DFT results

[HSE06] HfNa2SO6 [R-3, #148] (remark: without LO-TO splitting): highest-frequency Γ mode without LO–TO splitting = 956 cm⁻¹
[r2SCAN] Pd2Au3 [Immm, #71] (remark: without LO-TO splitting): highest-frequency Γ mode without LO–TO splitting = 170 cm⁻¹
[PBEsol] Sr4MgO5 [I4/mmm] (remark: without LO-TO splitting): highest-frequency Γ mode without LO–TO splitting = 607 cm⁻¹
[MACE-MPA-0 (machine-learned potential)] Al3Ni4Nb2Ge3 [I4/mmm, #139] (remark: without LO-TO splitting): highest-frequency Γ mode without LO–TO splitting = 304 cm⁻¹
[rVV10] NiTe [R-3m] (remark: without LO-TO splitting): highest-frequency Γ mode without LO–TO splitting = 228 cm⁻¹
[PET-MAD-S 1.6 (machine-learned potential)] ZnCd2Mg2Se5 [Imm2, #44] (remark: without LO-TO splitting): highest-frequency Γ mode without LO–TO splitting = 331 cm⁻¹
[HSE06] SnAuHf [F-43m, #216] (remark: without LO-TO splitting): highest-frequency Γ mode without LO–TO splitting = 148 cm⁻¹
[PBEsol] TaCs3S2Se2 [Fmm2, #42], -2% biaxial strain in the (001) plane (remark: without LO-TO splitting): highest-frequency Γ mode without LO–TO splitting = 430 cm⁻¹
[PET-OMat-S (machine-learned potential)] AuCaSrBa2 [P4/mmm, #123] (remark: without LO-TO splitting): highest-frequency Γ mode without LO–TO splitting = 186 cm⁻¹
[HISS] IrPt2Cu [Pmmm] (remark: without LO-TO splitting): highest-frequency Γ mode without LO–TO splitting = 212 cm⁻¹
[r2SCAN] In3GaAs4 [P2/m, #10], at 1.5 GPa (remark: without LO-TO splitting): highest-frequency Γ mode without LO–TO splitting = 201 cm⁻¹
[r2SCAN] HgCdSe2 [P-4m2, #115], at 8 GPa (remark: without LO-TO splitting): highest-frequency Γ mode without LO–TO splitting = 222 cm⁻¹